DFT results

[r²SCAN+rVV10] Li6OF4 (R-3m): density = 2.27 g/cm³, cohesive energy = 4.30 eV/atom
[DFT (PBE)] EuCo2Os2B4 (P-4): density = 10.90 g/cm³, energy above competing phases = -4 meV/atom, cohesive energy = 6.35 eV/atom, states at Fermi level = 0.48 per eV per atom
[r2SCAN meta-GGA] Sc-Mg-Cu-Hg compound ScMgCuHg (P4/nmm), no spin: density = 7.60 g/cm³, cohesive energy = 2.84 eV/atom, states at Fermi level = 0.539 per eV per atom
[r2SCAN meta-GGA] Cs2TaSbO6 (C2/m): density = 6.21 g/cm³, energy above competing phases = 3 meV/atom, cohesive energy = 5.17 eV/atom